We ran PET-MAD-S 1.6 (machine-learned potential) on AgGa₂Zn₅ (space group I4/mmm) and found that its bulk modulus is 78 GPa.